DFT results

ωB97M-V/SMD//B3LYP-D4 with no outer waters predicts that [Ni(C3H2O4)(H2O)4] in water (octahedral, triplet, ligand bound by 2 carboxyl O; ligand, in any protonation state: malonate) has a q_IAO(Ni) of 1.39 e, an intrinsic atomic orbital charge on the malonate ligand of -1.73 e, an IAO charge per coordinated H2O (avg.) of 0.08 e, a partial charge on the most positive H atom from intrinsic atomic orbital analysis of 0.432 e and a spin population ρ_s(Ni) of 1.77.
ωB97M-V/SMD//B3LYP-D4 with no outer waters predicts that aqueous [Ni(C2H3O2)(OH)(H2O)4] (octahedral, triplet, ligand bound by 1 carboxyl O; ligand, in any protonation state: acetate) has a q_IAO(Ni) of 1.38 e, an intrinsic atomic orbital charge on the acetate ligand of -0.77 e, a net IAO charge on coordinated hydroxide of -0.81 e, an IAO charge per coordinated H2O (avg.) of 0.05 e, a partial charge on the most positive H atom from intrinsic atomic orbital analysis of 0.428 e and a spin population ρ_s(Ni) of 1.77.
ωB97M-V/SMD//B3LYP-D4 with no outer waters gives [Ni(C7H4O3)(H2O)4] in water (octahedral, triplet, ligand bound by 1 carboxyl O and 1 phenolic O; ligand, in any protonation state: salicylate) a q_IAO(Ni) of 1.38 e, an intrinsic atomic orbital charge on the salicylate ligand of -1.70 e, an IAO charge per coordinated H2O (avg.) of 0.08 e, a partial charge on the most positive H atom from intrinsic atomic orbital analysis of 0.431 e and a spin population ρ_s(Ni) of 1.76.
ωB97M-V/SMD//B3LYP-D4 with no outer waters gives aqueous [Ni(NO3)(H2O)5]⁺ (octahedral, triplet, ligand bound by 1 O; ligand, in any protonation state: nitrate) a q_IAO(Ni) of 1.41 e, an IAO charge on the NO3 ligand of -0.84 e, an IAO charge per coordinated H2O (avg.) of 0.09 e, a partial charge on the most positive H atom from intrinsic atomic orbital analysis of 0.436 e and a spin population ρ_s(Ni) of 1.78.
ωB97M-V/SMD//B3LYP-D4 with no outer waters predicts that the aqueous [Ni(C2H3N3)(H2O)5]²⁺ ion (octahedral, triplet, ligand bound by 1 ring N, protonated at ring N; ligand, in any protonation state: 1,2,4-triazole) has a q_IAO(Ni) of 1.39 e, an intrinsic atomic orbital charge on the 1,2,4-triazole ligand of 0.19 e, an IAO charge per coordinated H2O (avg.) of 0.08 e, a partial charge on the most positive H atom from intrinsic atomic orbital analysis of 0.435 e and a spin population ρ_s(Ni) of 1.77.